First-principles data

Within DFT (PBEsol), orthorhombic Hf<sub>3</sub>W (space group Immm) is found to have an E<sub>form</sub> of 0.1 eV atom⁻¹.